Simulation summary

We ran PBEsol on W on Nb's site at the 1/2⟨111⟩ edge dislocation in niobium metal (Im$\bar{3}$m, No. 229) (Burgers vector 1/2⟨111⟩, line along ⟨112⟩, glide plane (110), one defect per 8.0 Å of line) and found that its nearest-neighbor distance of W at the dislocation core is 2.65 angstrom, its Löwdin charge on W at the dislocation core is 0.12 e, its core-centre distance of the minimum-energy site is 5.9 angstrom and its excess Voronoi volume of the lowest-energy site, evaluated in the undecorated dislocation core is -0.4 %.

When an excess W atom in non-crystalline HfO$_{2}$ (charge 0, mean over cells' lowest sites) is calculated with r²SCAN (remark: this method missed its lab check; a learned potential made the glass), the nearest-neighbor distance of W is 2.04 angstrom.